Ba$_{6}$SnO$_{8}$ (Fm-3m, no. 225), -3% biaxial strain parallel to (001); SCAN0; theoretical direct band gap 3.583 eV